Calculated properties

- double perovskite Ca2NiWO6, (0 1 0) facet: r2SCAN+U (remark: with the H2O split) adsorption energy for H2O bound to a cationic metal or metalloid centre -1.74 eV, relative energy of adsorption ΔE_ad(CO) − ΔE_ad(H2O) at a surface metal or metalloid ion 1.28 eV
- Na3OsO4(OH)2 [No. 11], (1 0 0) facet: r2SCAN adsorption energy for H2O bound to a cationic metal or metalloid centre -0.74 eV, adsorption energy for CO bound to a cationic metal or metalloid centre -0.21 eV, relative energy of adsorption ΔE_ad(CO) − ΔE_ad(H2O) at a surface metal or metalloid ion 0.53 eV
- CdZn2O3 (cadmium zinc oxide) [No. 36], (0 1 0) facet, on: cation: r2SCAN (remark: with the H2O split) adsorption energy for H2O bound to a cationic metal or metalloid centre -1.36 eV, relative energy of adsorption ΔE_ad(H2O) − ΔE_ad(NH3) at a surface metal or metalloid ion -0.08 eV
- perovskite GdVO3, (1 2 1) facet: r2SCAN+U (remark: with the H2O split) adsorption energy for H2O bound to a cationic metal or metalloid centre -1.83 eV, relative energy of adsorption ΔE_ad(H2O) − ΔE_ad(NH3) at a surface metal or metalloid ion -0.48 eV
- Bi2CoMnO6 (bismuth cobalt manganese oxide) [No. 15], (1 1 1) facet: r2SCAN+U (remark: with the H2O split) adsorption energy for H2O bound to a cationic metal or metalloid centre -1.08 eV, relative energy of adsorption ΔE_ad(CO) − ΔE_ad(H2O) at a surface metal or metalloid ion 0.43 eV
- GeV2O6 [No. 2], (0 1 -1) facet: r2SCAN+U adsorption energy for H2O bound to a cationic metal or metalloid centre -0.78 eV, adsorption energy for NH3 bound to a cationic metal or metalloid centre -1.18 eV, relative energy of adsorption ΔE_ad(H2O) − ΔE_ad(NH3) at a surface metal or metalloid ion 0.40 eV
- Sc3RhO6 (scandium rhodium oxide) [No. 206], (1 1 1) facet, on: cation: r2SCAN (remark: with the H2O split) adsorption energy for H2O bound to a cationic metal or metalloid centre -1.38 eV, relative energy of adsorption ΔE_ad(CO) − ΔE_ad(H2O) at a surface metal or metalloid ion -0.68 eV
- SrCoRuO5 (strontium cobalt ruthenium oxide) [No. 15], (1 0 0) facet, on: cation: r2SCAN adsorption energy for H2O bound to a cationic metal or metalloid centre -0.87 eV
- AlV3O9 (aluminum vanadium oxide) [No. 15], (1 0 0) facet, on: cation, u: V 1.1: r2SCAN+U with 1.1 eV on V (remark: with the H2O split) adsorption energy for H2O bound to a cationic metal or metalloid centre -1.62 eV
- gasparite-(La) (lanthanum orthoarsenate), (0 1 0) facet: r2SCAN adsorption energy for H2O bound to a cationic metal or metalloid centre -0.86 eV, adsorption energy for NH3 bound to a cationic metal or metalloid centre -0.85 eV, relative energy of adsorption ΔE_ad(H2O) − ΔE_ad(NH3) at a surface metal or metalloid ion -0.01 eV
- SrTb2O4 (strontium terbium oxide) [No. 62], (0 0 1) facet: r2SCAN (remark: with the H2O split) adsorption energy for H2O bound to a cationic metal or metalloid centre -1.71 eV, relative energy of adsorption ΔE_ad(CO) − ΔE_ad(H2O) at a surface metal or metalloid ion 1.28 eV
- Ba3Ti2O7 [Fmm2], (010) surface: r2SCAN (remark: with the H2O split) adsorption energy for H2O bound to a cationic metal or metalloid centre -1.22 eV, relative energy of adsorption ΔE_ad(CO) − ΔE_ad(H2O) at a surface metal or metalloid ion 1.14 eV
- zinc manganese oxide (ZnMn2O4) [No. 141], (0 0 1) facet: r2SCAN+U adsorption energy for H2O bound to a cationic metal or metalloid centre -1.19 eV, adsorption energy for CO bound to a cationic metal or metalloid centre -0.51 eV, relative energy of adsorption ΔE_ad(CO) − ΔE_ad(H2O) at a surface metal or metalloid ion 0.68 eV
- scandium chromite (ScCrO3) [No. 148], (01-12) facet, on: cation: r2SCAN (remark: with the H2O split) adsorption energy for H2O bound to a cationic metal or metalloid centre -1.41 eV, relative energy of adsorption ΔE_ad(H2O) − ΔE_ad(NH3) at a surface metal or metalloid ion -0.12 eV
- sapphire (aluminium oxide), (0001) facet: r2SCAN (remark: with the H2O split) adsorption energy for H2O bound to a cationic metal or metalloid centre -1.69 eV, relative energy of adsorption ΔE_ad(H2O) − ΔE_ad(NH3) at a surface metal or metalloid ion -0.04 eV
- BaAs2O6 [No. 15], (0 2 1) facet: r2SCAN adsorption energy for H2O bound to a cationic metal or metalloid centre -0.89 eV, adsorption energy for NH3 bound to a cationic metal or metalloid centre -0.76 eV, relative energy of adsorption ΔE_ad(H2O) − ΔE_ad(NH3) at a surface metal or metalloid ion -0.12 eV